Crystal & Symmetry & Case & Theory & Result \\
\hline
KNa4I5 & Immm & - & WC & electron effective mass 0.28 m_e \\
TiNi2CuAl2 & Amm2 & (010) surface, 8.5 Å film & r2SCAN & surface energy 1.58 J/m2 \\